Within PBEsol, Th2Al5Pt (space group Amm2) is found to have a shear sound speed (polycrystalline) of 2.042 km/s and a Debye temperature Θ_D from the average sound velocity of 250.2 K.
Within SevenNet-l3i5 (machine-learned potential), Al4ZnMgSe8 (space group F-43m) is found to have a shear sound speed (polycrystalline) of 2.466 km/s and a Debye temperature Θ_D from the average sound velocity of 292.3 K.